First-principles data

According to r2SCAN+U, double perovskite Sr2CoNbO6 [Fm-3m] has an average on-site IFC (Sr) of 103 N/m, an average on-site IFC (Co) of 445 N/m, an average on-site IFC (Nb) of 505 N/m and an average on-site IFC (O) of 215 N/m.
According to r2SCAN+U, Sr2InMoO6 [P21/c] has an average on-site IFC (Sr) of 108 N/m, an average on-site IFC (In) of 279 N/m, an average on-site IFC (Mo) of 490 N/m and an average on-site IFC (O) of 175 N/m.
At the r2SCAN meta-GGA level, yttrium oxyfluoride (YOF) [Pnma] shows an average on-site IFC (Y) of 257 N/m, an average on-site IFC (O) of 197 N/m and an average on-site IFC (F) of 83 N/m.
At the r2SCAN+rVV10 level, the strontium tin sulfide Sr4SnS5 [I4] shows an average on-site IFC (Sr) of 85 N/m, an average on-site IFC (Sn) of 67 N/m and an average on-site IFC (S) of 77 N/m.